Calculated properties

[r2SCAN meta-GGA] Zr4C2SbSe (space group P-6m2): temperature coefficient of resistance (TCR) at 300 K = 0.38 % per K, resistivity ρ at T = 77 K = 5.4 μΩ cm, 8 nm wire resistivity at 300 K along the best of three axes = 42 μΩ cm, current-weighted electron mean free path at 300 K = 6.5 nm, τ_Drude (300 K) = 9.6 fs, Wiedemann–Franz estimate of κ_e at T = 300 K = 20 W m⁻¹ K⁻¹
[PBEsol with spin–orbit coupling] fluorite-type purple plague: temperature coefficient of resistance (TCR) at 300 K = 0.39 % per K, resistivity ρ at T = 77 K = 0.87 μΩ cm, 8 nm wire resistivity at 300 K along the best of three axes = 17 μΩ cm, current-weighted electron mean free path at 300 K = 17 nm, τ_Drude (300 K) = 15 fs, Wiedemann–Franz estimate of κ_e at T = 300 K = 110 W m⁻¹ K⁻¹
[r2SCAN meta-GGA] PdTeI (space group P42/mmc): temperature coefficient of resistance (TCR) at 300 K = 0.34 % per K, resistivity ρ at T = 77 K = 16 μΩ cm, 8 nm wire resistivity at 300 K along the best of three axes = 28 μΩ cm, current-weighted electron mean free path at 300 K = 5.4 nm, τ_Drude (300 K) = 4.6 fs, Wiedemann–Franz estimate of κ_e at T = 300 K = 11 W m⁻¹ K⁻¹
[r2SCAN meta-GGA] LaZnGa6 (space group P4/mmm): temperature coefficient of resistance (TCR) at 300 K = 0.35 % per K, resistivity ρ at T = 77 K = 3.4 μΩ cm, 8 nm wire resistivity at 300 K along the best of three axes = 24 μΩ cm, current-weighted electron mean free path at 300 K = 8.6 nm, τ_Drude (300 K) = 7.9 fs, Wiedemann–Franz estimate of κ_e at T = 300 K = 44 W m⁻¹ K⁻¹
[r2SCAN meta-GGA] aurostibite (gold diantimonide): temperature coefficient of resistance (TCR) at 300 K = 0.34 % per K, resistivity ρ at T = 77 K = 4.2 μΩ cm, 8 nm wire resistivity at 300 K along the best of three axes = 47 μΩ cm, current-weighted electron mean free path at 300 K = 9.2 nm, τ_Drude (300 K) = 10 fs, Wiedemann–Franz estimate of κ_e at T = 300 K = 37 W m⁻¹ K⁻¹
[r2SCAN meta-GGA] Ta3B4 (space group Immm): temperature coefficient of resistance (TCR) at 300 K = 0.44 % per K, resistivity ρ at T = 77 K = 1.0 μΩ cm, 8 nm wire resistivity at 300 K along the best of three axes = 18 μΩ cm, current-weighted electron mean free path at 300 K = 12 nm, τ_Drude (300 K) = 13 fs, Wiedemann–Franz estimate of κ_e at T = 300 K = 76 W m⁻¹ K⁻¹
[PBEsol with spin–orbit coupling] Hf2C (space group Fd-3m): temperature coefficient of resistance (TCR) at 300 K = 0.40 % per K, resistivity ρ at T = 77 K = 3.4 μΩ cm, 8 nm wire resistivity at 300 K along the best of three axes = 47 μΩ cm, current-weighted electron mean free path at 300 K = 12 nm, τ_Drude (300 K) = 25 fs, Wiedemann–Franz estimate of κ_e at T = 300 K = 31 W m⁻¹ K⁻¹
[r2SCAN meta-GGA] AgLaSb2 (space group P4/nmm): temperature coefficient of resistance (TCR) at 300 K = 0.34 % per K, resistivity ρ at T = 77 K = 6.6 μΩ cm, 8 nm wire resistivity at 300 K along the best of three axes = 44 μΩ cm, current-weighted electron mean free path at 300 K = 11 nm, τ_Drude (300 K) = 8.0 fs, Wiedemann–Franz estimate of κ_e at T = 300 K = 25 W m⁻¹ K⁻¹
[r2SCAN meta-GGA] Nb2Cr3Al (space group R-3m): temperature coefficient of resistance (TCR) at 300 K = 0.39 % per K, resistivity ρ at T = 77 K = 2.1 μΩ cm, 8 nm wire resistivity at 300 K along the best of three axes = 30 μΩ cm, current-weighted electron mean free path at 300 K = 6.7 nm, τ_Drude (300 K) = 14 fs, Wiedemann–Franz estimate of κ_e at T = 300 K = 39 W m⁻¹ K⁻¹
[PBEsol with spin–orbit coupling] Ba5Ga5Sn (space group P-6m2): temperature coefficient of resistance (TCR) at 300 K = 0.34 % per K, resistivity ρ at T = 77 K = 20 μΩ cm, 8 nm wire resistivity at 300 K along the best of three axes = 110 μΩ cm, current-weighted electron mean free path at 300 K = 5.4 nm, τ_Drude (300 K) = 8.6 fs, Wiedemann–Franz estimate of κ_e at T = 300 K = 7.8 W m⁻¹ K⁻¹
[r2SCAN meta-GGA] rock-salt titanium carbide (space group Fm-3m): temperature coefficient of resistance (TCR) at 300 K = 0.56 % per K, resistivity ρ at T = 77 K = 0.40 μΩ cm, 8 nm wire resistivity at 300 K along the best of three axes = 32 μΩ cm, current-weighted electron mean free path at 300 K = 23 nm, τ_Drude (300 K) = 29 fs, Wiedemann–Franz estimate of κ_e at T = 300 K = 63 W m⁻¹ K⁻¹
[PBEsol with spin–orbit coupling] CuHfSiAs (space group P4/nmm): temperature coefficient of resistance (TCR) at 300 K = 0.39 % per K, resistivity ρ at T = 77 K = 2.0 μΩ cm, 8 nm wire resistivity at 300 K along the best of three axes = 47 μΩ cm, current-weighted electron mean free path at 300 K = 17 nm, τ_Drude (300 K) = 24 fs, Wiedemann–Franz estimate of κ_e at T = 300 K = 41 W m⁻¹ K⁻¹
[r2SCAN meta-GGA] La2MgNi2 (space group P4/mbm): temperature coefficient of resistance (TCR) at 300 K = 0.34 % per K, resistivity ρ at T = 77 K = 15 μΩ cm, 8 nm wire resistivity at 300 K along the best of three axes = 70 μΩ cm, current-weighted electron mean free path at 300 K = 2.8 nm, τ_Drude (300 K) = 6.6 fs, Wiedemann–Franz estimate of κ_e at T = 300 K = 11 W m⁻¹ K⁻¹
[r2SCAN meta-GGA] C40 NbSi2 (space group P6222): temperature coefficient of resistance (TCR) at 300 K = 0.41 % per K, resistivity ρ at T = 77 K = 2.5 μΩ cm, 8 nm wire resistivity at 300 K along the best of three axes = 34 μΩ cm, current-weighted electron mean free path at 300 K = 8.1 nm, τ_Drude (300 K) = 13 fs, Wiedemann–Franz estimate of κ_e at T = 300 K = 24 W m⁻¹ K⁻¹
[PBEsol with spin–orbit coupling] SnIn2CuBa (space group I4mm): temperature coefficient of resistance (TCR) at 300 K = 0.34 % per K, resistivity ρ at T = 77 K = 4.3 μΩ cm, 8 nm wire resistivity at 300 K along the best of three axes = 36 μΩ cm, current-weighted electron mean free path at 300 K = 9.1 nm, τ_Drude (300 K) = 11 fs, Wiedemann–Franz estimate of κ_e at T = 300 K = 35 W m⁻¹ K⁻¹
[PBEsol with spin–orbit coupling] InPt5Si (space group P4/mmm): temperature coefficient of resistance (TCR) at 300 K = 0.35 % per K, resistivity ρ at T = 77 K = 4.6 μΩ cm, 8 nm wire resistivity at 300 K along the best of three axes = 36 μΩ cm, current-weighted electron mean free path at 300 K = 8.1 nm, τ_Drude (300 K) = 14 fs, Wiedemann–Franz estimate of κ_e at T = 300 K = 31 W m⁻¹ K⁻¹
[r2SCAN meta-GGA] nickel polonide (NiPo) (space group P6_3/mmc): temperature coefficient of resistance (TCR) at 300 K = 0.35 % per K, resistivity ρ at T = 77 K = 2.7 μΩ cm, 8 nm wire resistivity at 300 K along the best of three axes = 24 μΩ cm, current-weighted electron mean free path at 300 K = 7.2 nm, τ_Drude (300 K) = 8.9 fs, Wiedemann–Franz estimate of κ_e at T = 300 K = 53 W m⁻¹ K⁻¹
[r2SCAN meta-GGA] MgAg4Al (space group Amm2): temperature coefficient of resistance (TCR) at 300 K = 0.35 % per K, resistivity ρ at T = 77 K = 1.1 μΩ cm, 8 nm wire resistivity at 300 K along the best of three axes = 14 μΩ cm, current-weighted electron mean free path at 300 K = 17 nm, τ_Drude (300 K) = 13 fs, Wiedemann–Franz estimate of κ_e at T = 300 K = 120 W m⁻¹ K⁻¹
[r2SCAN meta-GGA] RuCaAsF (space group P4/nmm): temperature coefficient of resistance (TCR) at 300 K = 0.37 % per K, resistivity ρ at T = 77 K = 4.5 μΩ cm, 8 nm wire resistivity at 300 K along the best of three axes = 37 μΩ cm, current-weighted electron mean free path at 300 K = 12 nm, τ_Drude (300 K) = 24 fs, Wiedemann–Franz estimate of κ_e at T = 300 K = 25 W m⁻¹ K⁻¹
[r2SCAN meta-GGA] C15 V2Ta (space group Fd-3m): temperature coefficient of resistance (TCR) at 300 K = 0.38 % per K, resistivity ρ at T = 77 K = 13 μΩ cm, 8 nm wire resistivity at 300 K along the best of three axes = 120 μΩ cm, current-weighted electron mean free path at 300 K = 1.5 nm, τ_Drude (300 K) = 4.6 fs, Wiedemann–Franz estimate of κ_e at T = 300 K = 7.0 W m⁻¹ K⁻¹
[r2SCAN meta-GGA] Nb2ZrC2 (space group Immm): temperature coefficient of resistance (TCR) at 300 K = 0.44 % per K, resistivity ρ at T = 77 K = 1.7 μΩ cm, 8 nm wire resistivity at 300 K along the best of three axes = 21 μΩ cm, current-weighted electron mean free path at 300 K = 10 nm, τ_Drude (300 K) = 17 fs, Wiedemann–Franz estimate of κ_e at T = 300 K = 42 W m⁻¹ K⁻¹
[DFT (PBEsol)] Ti15Si9C (space group P6_3mc): temperature coefficient of resistance (TCR) at 300 K = 0.39 % per K, resistivity ρ at T = 77 K = 9.7 μΩ cm, 8 nm wire resistivity at 300 K along the best of three axes = 62 μΩ cm, current-weighted electron mean free path at 300 K = 2.8 nm, τ_Drude (300 K) = 13 fs, Wiedemann–Franz estimate of κ_e at T = 300 K = 8.4 W m⁻¹ K⁻¹
[r2SCAN meta-GGA] AgSe2 (space group Pnnm): temperature coefficient of resistance (TCR) at 300 K = 0.34 % per K, resistivity ρ at T = 77 K = 7.5 μΩ cm, 8 nm wire resistivity at 300 K along the best of three axes = 42 μΩ cm, current-weighted electron mean free path at 300 K = 4.7 nm, τ_Drude (300 K) = 6.8 fs, Wiedemann–Franz estimate of κ_e at T = 300 K = 21 W m⁻¹ K⁻¹
[r2SCAN meta-GGA] PdScSi (space group Pnma): temperature coefficient of resistance (TCR) at 300 K = 0.36 % per K, resistivity ρ at T = 77 K = 12 μΩ cm, 8 nm wire resistivity at 300 K along the best of three axes = 52 μΩ cm, current-weighted electron mean free path at 300 K = 3.1 nm, τ_Drude (300 K) = 6.8 fs, Wiedemann–Franz estimate of κ_e at T = 300 K = 10 W m⁻¹ K⁻¹
[r2SCAN meta-GGA] Al11Zr4Ge (space group Pmmm): temperature coefficient of resistance (TCR) at 300 K = 0.39 % per K, resistivity ρ at T = 77 K = 2.0 μΩ cm, 8 nm wire resistivity at 300 K along the best of three axes = 31 μΩ cm, current-weighted electron mean free path at 300 K = 11 nm, τ_Drude (300 K) = 15 fs, Wiedemann–Franz estimate of κ_e at T = 300 K = 40 W m⁻¹ K⁻¹
[PBEsol with spin–orbit coupling] SnZnBa (space group P6_3/mmc): temperature coefficient of resistance (TCR) at 300 K = 0.34 % per K, resistivity ρ at T = 77 K = 15 μΩ cm, 8 nm wire resistivity at 300 K along the best of three axes = 110 μΩ cm, current-weighted electron mean free path at 300 K = 10 nm, τ_Drude (300 K) = 22 fs, Wiedemann–Franz estimate of κ_e at T = 300 K = 10 W m⁻¹ K⁻¹
[r2SCAN meta-GGA] RuMg2Er2 (space group I4/mmm): temperature coefficient of resistance (TCR) at 300 K = 0.36 % per K, resistivity ρ at T = 77 K = 1.8 μΩ cm, 8 nm wire resistivity at 300 K along the best of three axes = 18 μΩ cm, current-weighted electron mean free path at 300 K = 14 nm, τ_Drude (300 K) = 19 fs, Wiedemann–Franz estimate of κ_e at T = 300 K = 64 W m⁻¹ K⁻¹
[r2SCAN meta-GGA] ordered W0.875Mo0.125 (space group Im-3m): temperature coefficient of resistance (TCR) at 300 K = 0.37 % per K, resistivity ρ at T = 77 K = 0.67 μΩ cm, 8 nm wire resistivity at 300 K along the best of three axes = 17 μΩ cm, current-weighted electron mean free path at 300 K = 17 nm, τ_Drude (300 K) = 17 fs, Wiedemann–Franz estimate of κ_e at T = 300 K = 140 W m⁻¹ K⁻¹
[r2SCAN meta-GGA] CaCu5-type Pt5Sr: temperature coefficient of resistance (TCR) at 300 K = 0.35 % per K, resistivity ρ at T = 77 K = 3.6 μΩ cm, 8 nm wire resistivity at 300 K along the best of three axes = 20 μΩ cm, current-weighted electron mean free path at 300 K = 8.1 nm, τ_Drude (300 K) = 12 fs, Wiedemann–Franz estimate of κ_e at T = 300 K = 42 W m⁻¹ K⁻¹
[r2SCAN meta-GGA] PtLa (space group Cmcm): temperature coefficient of resistance (TCR) at 300 K = 0.34 % per K, resistivity ρ at T = 77 K = 4.0 μΩ cm, 8 nm wire resistivity at 300 K along the best of three axes = 22 μΩ cm, current-weighted electron mean free path at 300 K = 6.5 nm, τ_Drude (300 K) = 9.4 fs, Wiedemann–Franz estimate of κ_e at T = 300 K = 40 W m⁻¹ K⁻¹
[r2SCAN meta-GGA] Sn2Cu2Sr (space group C2/m): temperature coefficient of resistance (TCR) at 300 K = 0.35 % per K, resistivity ρ at T = 77 K = 3.8 μΩ cm, 8 nm wire resistivity at 300 K along the best of three axes = 28 μΩ cm, current-weighted electron mean free path at 300 K = 8.8 nm, τ_Drude (300 K) = 10 fs, Wiedemann–Franz estimate of κ_e at T = 300 K = 38 W m⁻¹ K⁻¹
[r2SCAN meta-GGA] Co4Nb4Si7 (space group I4/mmm): temperature coefficient of resistance (TCR) at 300 K = 0.40 % per K, resistivity ρ at T = 77 K = 6.4 μΩ cm, 8 nm wire resistivity at 300 K along the best of three axes = 62 μΩ cm, current-weighted electron mean free path at 300 K = 4.0 nm, τ_Drude (300 K) = 13 fs, Wiedemann–Franz estimate of κ_e at T = 300 K = 11 W m⁻¹ K⁻¹